Calculated properties

Within rev-vdW-DF2, decomposition of surface-bound cyclo[C(C(C)(CH2))CCHC(CH3)(O)CHCH] to adsorbed cyclo[C(C(C)(CH2))CCC(CH3)(O)CHCH] and adsorbed H over Ru(10-11) (remark: this method missed its lab check) is found to have an activation barrier from the adsorbed reactant of 0.60 eV. the elementary step CH3C(CH2)NH2* → CH2C(CH2)NH2* + H* on β-Mo2N(001) (Mo/N termination) was studied in rev-vdW-DF2 (remark: this method missed its lab check), where its activation barrier from the adsorbed reactant equals 0.47 eV and its energy of the transition state relative to the gas-phase reactant equals -1.74 eV. Within r2SCAN+rVV10//rev-vdW-DF2, the bond scission step SiH4* → SiH3* + H* on the Co/Si-terminated (100) facet of CoSi decorated with Co adatoms at 20.5 nm⁻² (slab area 1.17 × 10⁻¹⁴ cm² per cell) (remark: the same calculation in rev-vdW-DF2 missed its lab check on clean surfaces' barriers; the energy of spin polarization is rev-vdW-DF2's; it may split as it lands; the barrier may be too low, as DFT didn't follow the whole path; the slab's lower magnetic state isn't used) is found to have an activation barrier from the adsorbed reactant of 0.04 eV. Within RPBE//rev-vdW-DF2, the decomposition of chemisorbed or physisorbed CH2OH to surface-bound CHOH and H on Al/Co-terminated CoAl(110) is found to have an activation barrier from the adsorbed reactant of 0.21 eV. Within optB88-vdW//rev-vdW-DF2, the reaction acac* → CH3C(O)CHC(CH2)O* + H* on Al-terminated θ-CuAl2(001) (acac: acetylacetonate) (remark: the same calculation in rev-vdW-DF2 missed its lab check; the surface itself rearranges) is found to have an activation barrier from the adsorbed reactant of 1.08 eV. Within RPBE//rev-vdW-DF2, the reaction chain-C6* → CCCC* + C2* on Ni-terminated δ-Ni2Si(100) (axes b < a < c) (chain-C6: a chain of bare carbon atoms) is found to have an activation barrier from the adsorbed reactant of 1.91 eV. Within RPBE//rev-vdW-DF2, the reaction Ru(PF3)2* → Ru(PF3)* + PF3* on Al-terminated RuAl(100) is found to have an activation barrier from the adsorbed reactant of 1.79 eV. Within RPBE//rev-vdW-DF2, the reaction cyclo[CH2CH2CH2CHCHCH]* → chd* + H* on Si-terminated tetragonal MoSi2(112) (chd: 1,3-cyclohexadiene) (remark: the barrier may be too low, as DFT didn't follow the whole path) is found to have an activation barrier from the adsorbed reactant of 0.84 eV. the decomposition of chemisorbed or physisorbed CH3CH(CH3)NCHCHNC(CH3)CH3 to surface-bound CH3CH(CH3)NCHCHNC(CH2)CH3 and H on Al/Ni-terminated NiAl(110) was studied in RPBE//rev-vdW-DF2, where its activation barrier from the adsorbed reactant equals 1.06 eV. Within RPBE//rev-vdW-DF2, the elementary step COH* → OH* + C* on NiSi(111) with mixed Ni/Si termination is found to have an activation barrier from the adsorbed reactant of 0.47 eV. the reaction Ru(chd)(CO)3* → Ru(cyclo[CH2CHCHCHCHCH])(CO)3* + H* on Ru/Si-terminated CsCl-type RuSi(110) (chd: 1,3-cyclohexadiene) was studied in r2SCAN+rVV10//rev-vdW-DF2 (remark: the same calculation in rev-vdW-DF2 missed its lab check; the barrier may be too low, as DFT didn't follow the whole path), where its activation barrier from the adsorbed reactant equals 0.94 eV and its energy of the transition state relative to the gas-phase reactant equals 0.19 eV. Within r2SCAN+rVV10//rev-vdW-DF2, the reaction HCl* → Cl* + H* on Si-terminated tetragonal WSi2(112) (remark: the same calculation in rev-vdW-DF2 missed its lab check) is found to have an activation barrier from the adsorbed reactant of 0.22 eV and an energy of the transition state relative to the gas-phase reactant of -0.07 eV. Within RPBE//rev-vdW-DF2, the decomposition of chemisorbed or physisorbed ScBr2 to surface-bound ScBr and Br on Al/Sc-terminated Al3Sc(111) is found to have an activation barrier from the adsorbed reactant of 0.94 eV. Within RPBE//rev-vdW-DF2, the reaction N(CH3)2* → CH3NCH2* + H* on N-terminated ε-TaN(10-11) is found to have an activation barrier from the adsorbed reactant of 1.09 eV. Within rev-vdW-DF2, the dissociation of adsorbed AlH(CH3)Br into adsorbed AlHBr and CH3 on the Al-terminated Al3Ta(110) surface (remark: this method missed its lab check; the top lies below the separated reactants or products) is found to have an activation barrier from the adsorbed reactant of 0.50 eV and an energy of the transition state relative to the gas-phase reactant of -1.55 eV. Within optB88-vdW//rev-vdW-DF2, the reaction SiH2Cl2* → SiH2Cl* + Cl* on Si-terminated CoSi2(111) precovered with 6.3 CH2CHCH2 per nm² (slab area 1.12 × 10⁻¹⁴ cm² per cell) (remark: the same calculation in rev-vdW-DF2 missed its lab check on clean surfaces' barriers; the surface itself rearranges; the layer rearranges into a higher form than its reference, and a lower one may exist; the search may have missed a lower arrangement of the layer; only an estimate, as no saddle converged) is found to have an activation barrier from the adsorbed reactant of 7.02 eV and a reverse activation barrier from the separately adsorbed products of 6.44 eV. Within r2SCAN+rVV10//rev-vdW-DF2, the reaction SiClCH3* → CH3* + SiCl* on Ir(111) (remark: the same calculation in rev-vdW-DF2 missed its lab check) is found to have an activation barrier from the adsorbed reactant of 0.60 eV. the reaction Ti(CH3CH(CH3)O)3(CH3C(CH3)O)* → Ti(CH3CH(CH3)O)3* + CH3C(CH3)O* on N/Ti-terminated TiN(100) was studied in rev-vdW-DF2 (remark: this method missed its lab check), where its activation barrier from the adsorbed reactant equals 1.61 eV. Within RPBE//rev-vdW-DF2, the dissociation step *CH3C → *CH3 + *C on the Si-terminated (10-12) facet of NbSi2 (remark: the surface itself rearranges) is found to have an activation barrier from the adsorbed reactant of 2.19 eV. Within RPBE//rev-vdW-DF2, the reaction Mo(CH3C(CH2)(CH3)N)((CH3)3CN)(N(CH3)2)2* → Mo((CH3)3CN)(N(CH3)2)2* + CH3C(CH2)(CH3)N* on Mo(321) is found to have an activation barrier from the adsorbed reactant of 0.83 eV. the reaction cyclo[CH(Si)CHCHCHCH]* → (Cp)* + Si* on Si-terminated C54-TiSi2(111) was studied in optB88-vdW//rev-vdW-DF2 (remark: the same calculation in rev-vdW-DF2 missed its lab check; the surface itself rearranges), where its activation barrier from the adsorbed reactant equals 0.23 eV. Within optB88-vdW//rev-vdW-DF2, the reaction cyclo[CCCH2CHCCCHCH2]* → CCHCH2CCCH2CHC* on Rh(211) (remark: the same calculation in rev-vdW-DF2 missed its lab check) is found to have an activation barrier from the adsorbed reactant of 0.95 eV. MoO(OH)Cl2* → MoO2Cl2* + H* on the Si-terminated Mo5Si3(110) surface was studied in r2SCAN+rVV10//rev-vdW-DF2 (remark: the same calculation in rev-vdW-DF2 missed its lab check; a bond is so stretched that an adsorbate may be little more than its pieces; a lower path, on which other bonds change too, may exist; the barrier may be far too high, as the path may not begin at the reactant's lowest pose), where its activation barrier from the adsorbed reactant equals 1.56 eV. Within r2SCAN+rVV10//rev-vdW-DF2, the reaction CH3CH2NHCH3* → CH3NHCH2CH2* + H* on Ni(111) (remark: the same calculation in rev-vdW-DF2 missed its lab check) is found to have an activation barrier from the adsorbed reactant of 0.74 eV and an energy of the transition state relative to the gas-phase reactant of -0.60 eV.